First-principles data

RhCo3 [P21/m], -4.5% biaxial strain in the (100) plane, other dimensions held | SevenNet-l3i5 (machine-learned potential) | E_strained − E_unstrained: 79.65 meV per atom | direction-averaged in-plane stress σ_ip (positive for tension): -26.39 GPa
Ti₂ZrBa₃O₉ [P4/mmm], applied [110]–[001] shear of +1.5% | PBEsol | E_strained − E_unstrained: 0.994 meV per atom | shear stress τ: 1.599 GPa